With r2SCAN meta-GGA, we obtain for the Ta-Cu-Ag-Al compound Ta₄CuAgAl₆ (C2/m) a mean distance from the Ta site to its 12 nearest neighbours of 2.825 Å.